DFT results

| crystal | space group | system | theory | remark | result | observed |
|---|---|---|---|---|---|---|
| α-BiFeO$_3$ | - | +2% equibiaxial strain in (11$\bar{2}$0), other strain components zero | PBEsol | - | net spin moment 0.00 μ_B/atom | BiFeO3 (perovskite): saturation moment per atom = 0.01 μB (in a saturating field, 5 K, weak ferromagnetism of canted antiferromagnet, epitaxial film, SQUID magnetometry) |
| Ag3Sn2Sb | P4/mmm | - | r2SCAN | - | atomic volume 22.0 Å³ per atom | - |
| CaMg$_5$InGa | C2/c, #15 | in the CaMg$_5$AlGa lattice | PBEsol | - | DOS near E$_F$ (about ±0.4 eV) 0.377 states/eV per atom | - |
| IrIn$_2$ | Fddd, #70 | (001) in-plane biaxial strain of -3% | HSE06 | - | calculated E$_g$ 0.00 eV | - |
| Co2Pt5Ni3 | C2/m | +1.6% biaxial strain in the (001) plane | PBEsol | - | DOS near E$_F$ (about ±0.2 eV) 1.275 states/eV per atom; spin polarisation near the Fermi level -57.16 %; largest single-site spin moment (m$_{max}$) 1.930 μB; E(ε) − E(0) 7.791 meV per atom; mean in-plane normal stress in the tension-positive convention 5.995 GPa | - |
| Ta$_2$Si | I4/mcm, #140 | - | r2SCAN | - | lattice constant a 6.173 angstrom; unit-cell edge length c 5.051 angstrom; density 13.46 g/cc; mean nearest-neighbor separation 2.597 angstrom | a = 6.157 Å (tetragonal), density = 13.54 g/cm³ (X-ray) |
| MgAu$_2$F$_8$ | I422, #97 | - | r2SCAN | - | median optical excitation energy 7.046 eV | - |
| LaGeBi$_2$ | P4/mmm, #123 | - | r²SCAN+rVV10 | doubtful | DOS near E$_F$ (about ±0.2 eV) 0.610 states/eV per atom; average band velocity magnitude at E$_F$ 7.062 10⁵ m/s | - |
| As$_4$Se$_2$S$_3$ | C2/c, #15 | -2.4% [100] uniaxial strain | r²SCAN+D3(BJ) | - | lattice constant a 9.749 angstrom; b lattice parameter 11.16 angstrom; unit-cell edge length c 8.795 angstrom; density 4.071 g/cc; mean nearest-neighbor separation 2.298 angstrom; d$_{min}$(Se–first shell) 2.355 angstrom | - |
| Mg$_4$Cu$_2$S$_5$O | C2/m, #12 | - | PBEsol | - | atomic volume 16.6 Å³ per atom | - |
| Fe6PtPdIr2 | P4mm | - | HSE06 | not the ground state; doubtful: it relaxed to a cell whose proportions differ from the given one's by over 8% | formation enthalpy -0.32 eV atom⁻¹ | - |
| NaAlS$_2$ | R3m, #160 | - | LDA | - | lowest zone-center optical phonon frequency (negative if imaginary) 96.95 1/cm | - |
| Hg$_3$ZnS$_2$Te$_2$ | P3m1, #156 | - | Stillinger-Weber (force field) | - | Hill shear modulus 18.58 GPa; E$_{Hill}$ 50.14 GPa; elastic constant C$_{11}$ 77.02 GPa; elastic constant C$_{12}$ 43.15 GPa; elastic constant C$_{13}$ 42.05 GPa; elastic constant C$_{33}$ 91.91 GPa | - |
| PbB2Se4 | I422 | - | PBEsol | - | bulk modulus B$_0$ 46 GPa | - |
| SrGeS$_3$ | Pm$\bar{3}$m, #221 | - | vdW-DF2 | - | bulk modulus B$_0$ 46 GPa | - |
| SrNiAl2 | Cmcm | - | PBEsol | - | bulk modulus B$_0$ 59 GPa | - |
| Mg$_2$Sc$_3$AlO$_8$ | R$\bar{3}$m, #166 | - | PBEsol | - | calculated E$_g$ (direct) 4.186 eV | - |
| Pd3Cu3Sn2 | Pmmm | - | PET-OMat-S (machine-learned potential) | - | atomic volume 15.5 Å³ per atom | - |
| Cu$_2$NiSnO$_4$ | P2/m, #10 | ↑↓↑↓ spin order | r2SCAN | - | net spin moment 0.00 μ_B/atom | - |
| Mg$_6$TiS$_8$ | Fm$\bar{3}$m, #225 | - | PBEsol | - | strong-absorption onset (α = 10 μm⁻¹) 1.435 eV; optical reflectivity at a wavelength of 589 nm 20.84 %; n at 589 nm 2.661; 589 nm extinction coefficient 0.208; n at 193 nm 2.767; 193 nm extinction coefficient 2.170 | - |
| Zn$_4$P$_6$N$_{12}$S | I$\bar{4}$3m, #217 | -4.5% [111] uniaxial strain | PBEsol | - | calculated E$_g$ (direct) 4.235 eV | - |
| AlB2-type MnB$_2$ | - | +3.38% shear deformation between [1$\bar{1}$00] and [0001] | HSE06 | - | net spin moment 0.00 μ_B/atom | unstrained MnB2 (AlB2 type, P6/mmm): saturation moment per atom = 0.0833 μB (bulk magnetic measurements) |
| TiPtSi | Pnma | - | r2SCAN | - | atomic volume 14.8 Å³ per atom | - |
| GdNbO4 | C2/c | +2% biaxial strain in the (001) plane | PBEsol | - | longest center-to-vertex distance in the O coordination polyhedron 1.904 angstrom; out-of-plane strain normal to (001) -1.827 % | - |